First-principles data

According to r2SCAN+rVV10, an isolated slab with 6 metal-atom layers built from bulk ferroelectric Pca21 Hf0.5Zr0.5O2 in the (001) orientation (polar axis c, Hf and Zr in alternate planes, with 1 × (3 O replaced by 2 N) on each face per 26 Å² cell, faces named by its polarization as cut) (remark: not checked against measurements; the film left that phase as it relaxed, and what it became depends on the search) has an average bond length of 3-fold coordinated O at the negative polar surface of 2.12 angstrom and an average net Bader charge of O with 3 cation neighbors at the P− surface of -1.33 e. According to r2SCAN+rVV10, a slab model of the cubic HfO2 (111) surface (Fm-3m, free-standing, 5 cation layers) (adsorbate density 2 H2O/44 Å² on each face) (remark: not checked against measurements; the film left that phase as it relaxed, and what it became depends on the search; sensitive to the arrangement of H) has an average bond length of 3-fold coordinated O at the surface with the lower vacuum level of 2.12 angstrom, a mean Bader (AIM) charge per O atom bonded to 3 cations at the face whose vacuum level lies lower of -1.32 e, an average bond length of 4-fold coordinated O at the surface with the lower vacuum level of 2.24 angstrom, a mean Bader (AIM) charge per O atom bonded to 4 cations at the face whose vacuum level lies lower of -1.35 e, an avg. bond length of OH bound to 1 cation (lower-E_vac face) of 2.01 angstrom and a mean q_Bader of OH bound to 1 cation (face with lower E_vac) of -0.66 e.